Si substituting for Hf paired with an interstitial N atom in monoclinic HfO2 (charge +3, C1 symmetry, local vibrational mode: the 3rd highest of 4) was studied in DFT-r2SCAN (remark: may lie within the host's longitudinal optical band), where its share of the mode's kinetic energy (on the defect's N) equals 0.36, its share of the mode's kinetic energy (on an O 1.38 Å from the defect's N) equals 0.34, its share of the mode's kinetic energy (on an O 1.36 Å from the defect's N) equals 0.06, its share of the mode's kinetic energy (on the defect's Si) equals 0.05, its share of the mode's kinetic energy (on an O 1.44 Å from the defect's N) equals 0.04 and its share of the mode's kinetic energy (on an O 1.70 Å from the defect's Si) equals 0.04.
Hf on Al's site next to interstitial H in α-Al2O3 (R-3c) (charge 0, C3 symmetry, local vibrational mode: the highest of 2, mainly a stretch of Hf-H) was studied in DFT-r2SCAN, where its share of the mode's kinetic energy (on the defect's H) equals 0.99 and its angle of the motion from the c axis (for the defect's H) equals 0 degrees.